Calculated properties

Task: estimate the HSEsol result for Cd2HgZnS4 in P-4m2.
Answer: calculated largest energy gap near the Fermi level 1.588 eV and calculated energy separation between the highest filled and lowest empty states 1.588 eV

Q: What does PBEsol give for Ga3Al2N2SbP2 in Cm?
A: The formation enthalpy is -0.4 eV per atom.

Q: What does HSE06 give for TbCu4In in F-43m?
A: The DOS near EF (about ±0.4 eV) is 0.142 states/eV per atom, the DOS spin polarization near EF is -6.96 % and the largest atomic spin magnetic moment is 6.052 μ_B.

Q: What does SCAN+rVV10 give for a neutral F interstitial in NaInGe2O6 in C2/c (40-atom cell)?
A: The net spin magnetisation per cell is 1 μ_B and the largest atomic spin magnetic moment is 0.687 μ_B.

Task: estimate the PBEsol result for InNiGe in F-43m.
Answer: lowest q = 0 optical phonon frequency ν_opt (minus sign if imaginary) 150.2 cm⁻¹

Task: estimate the HSE06 result for a (110)-oriented surface of Sr2AuSb in Fm-3m (13.7 Å film).
Answer: E_surf 0.5 J/m^2

Q: What does PBEsol give for a neutral germanium-on-tin antisite (site 1 of 4) in ordered Sn0.25Ge0.6875Si0.0625 in P3m1 (48-atom cell)?
A: The DOS near EF (about ±0.4 eV) is 0.167 states/eV per atom.

Task: estimate the HSE06+D3(BJ) result for Sb2AsTe2 in C2/m.
Answer: DOS near EF (about ±0.4 eV) 0.133 states/eV per atom

Task: estimate the r2SCAN result for iron incorporated on the vanadium sublattice (8-fold site) in V3Ru5 in Pbam (1 in 12).
Answer: DOS near EF (about ±0.4 eV) 0.558 states/eV per atom, DOS spin polarization near EF 4.62 %, net spin magnetisation per cell 3.724 μ_B and largest atomic spin magnetic moment 3.042 μ_B

Task: estimate the r2SCAN+SOC result for sodium incorporated on the silver sublattice in orthorhombic silver aluminate (1 in 8).
Answer: substitution energy -2.9 eV

Q: What does PBEsol+DMFT give for palladium incorporated on the lithium sublattice (site 1 of 3) in beta-lithium orthotantalate in C2/c (1 in 12)?
A: The largest long-lived d-shell local moment in the paramagnetic state is 0.831 μ_B and the maximum equal-time d-shell moment is 0.993 μ_B.

Task: estimate the optB88-vdW result for Sc3In3Ga2N8 in C2/m.
Answer: calculated largest energy gap near the Fermi level 1.291 eV and calculated energy separation between the highest filled and lowest empty states 1.291 eV

Q: What does HSE06 give for the (110) surface of RuFeIrSi in F-43m (4.2 Å film)?
A: The net magnetization is 1.3 Bohr magnetons per atom.

Q: What does PBEsol+DMFT give for a neutral nitrogen monovacancy in SrNi2Si2N in I4/mmm (30-atom cell)?
A: The largest long-lived d-shell local moment in the paramagnetic state is 0.052 μ_B and the maximum equal-time d-shell moment is 0.974 μ_B.

Q: What does MACE-MPA-0 (machine-learned potential) give for VMnRuZn in F-43m?
A: The polycrystalline shear modulus in the Voigt-Reuss-Hill approximation is 63.00 GPa, the isotropic Young's modulus in the Voigt–Reuss–Hill (VRH) scheme is 166.8 GPa, the C11 is 212.5 GPa, the C12 is 130.8 GPa, the C44 is 84.25 GPa and the Poisson's ratio (Voigt–Reuss–Hill average) is 0.324.

Task: estimate the PBEsol result for LiHg2GaTe4 in I-42m.
Answer: formation enthalpy -0.4 eV per atom

Q: What does rMS-RPBEl give for a (010)-oriented surface of VMo4 in C2/m (6.6 Å film) (remark: doubtful: it includes the strain energy of another functional's geometry)?
A: The E_surf is 3.1 J/m^2.

Task: estimate the SevenNet-l3i5 (machine-learned potential) result for a neutral Se vacancy (site 2 of 4) in TaSn2S2Se4 in P3m1 (36-atom cell, from the pure elements) (remark: doubtful: it includes the strain energy of another functional's geometry).
Answer: defect formation energy 0.9 eV

Q: What does PBEsol give for a neutral sulfur monovacancy (next to 1 Ta and 2 W) in a sheet of TaW2SnS8 (36-atom cell)?
A: The work function is 5.8 eV.

Task: estimate the v2-sregTM result for a (10-11) surface slab of IrPd2Sn4 (about 11 Å thick (on the ordered crystal's own axes)).
Answer: calculated band gap Eg 0.0 eV

Q: What does HISS give for a (11-20)-oriented surface of SnGe4Se4Te in R3m (4.0 Å film) (remark: doubtful: it includes the strain energy of another functional's geometry)?
A: The E_surf is 0.2 J/m^2.

Task: estimate the r2SCAN result for LaYbSe2S in Cmc21.
Answer: density ρ 6.446 g cm⁻³ and length of lattice vector c 10.03 angstrom

Q: What does r2SCAN give for the (101) surface of Zr2Ni2Ag in P4/mbm (8.9 Å film)?
A: The work function is 3.5 eV.

Q: What does PBEsol+D3(BJ) give for neutral oxygen in an interstitial position in InSbCl6 in P312 (24-atom cell, from the pure elements) (remark: doubtful: it includes the strain energy of another functional's geometry)?
A: The defect formation energy is 0.3 eV.

Q: What does r2SCAN give for Zr2NbPt9 in P4/mmm (remark: doubtful: the average over energy may be far from the value at the Fermi level itself, and can even change the other way)?
A: The DOS near EF (about ±0.4 eV) is 0.643 states/eV per atom.

Q: What does r2SCAN give for a neutral magnesium monovacancy (14-fold site) in CaMg8Al4 in C2/m (26-atom cell, from the pure elements)?
A: The defect formation energy is 1.0 eV.

Q: What does r2SCAN give for ytterbium niobate in I41/amd?
A: The incompressibility is 150 GPa.

Q: What does LDA give for a (11-20)-oriented surface of Y2PTe in P63/mmc (8.1 Å film) (remark: doubtful: it includes the strain energy of another functional's geometry)?
A: The E_surf is 1.3 J/m^2.

Q: What does MACE-MPA-0 (machine-learned potential) give for Ru7Co in P-6m2?
A: The formation enthalpy is 0.0 eV per atom.

Q: What does HSE06 give for a neutral polonium monovacancy in zinc-blende ZnPo (32-atom cell)?
A: The calculated largest energy gap near the Fermi level is 1.012 eV and the calculated energy separation between the highest filled and lowest empty states is 1.012 eV.

Q: What does PBEsol give for a (010)-oriented surface of ScTi2N2 in Immm (6.2 Å film)?
A: The work function is 3.2 eV.

Q: What does TPSS give for gold incorporated on the silver sublattice in monoclinic silver carbonate (1 in 12)?
A: The calculated largest energy gap near the Fermi level is 0.734 eV and the calculated energy separation between the highest filled and lowest empty states is 0.734 eV.
Measurements on undoped Ag2CO3 (monoclinic, P21/m) find a band gap of 2.5 eV.